- ZnCN2 in I-42d, Zn 2p XPS peak, reference: zinc, in space group 194: DFT (r2SCAN) core-level binding energy referenced to the VBM 1020.51 eV, core-level shift -1.29 eV, ΔBE (initial-state contribution) -3.19 eV, core-hole screening contribution to the binding energy shift 1.90 eV
- Ca4AsNTe in Cmcm, Ca 2p3/2 XPS peak: hybrid DFT (HSE06) core-level binding energy referenced to the VBM 344.67 eV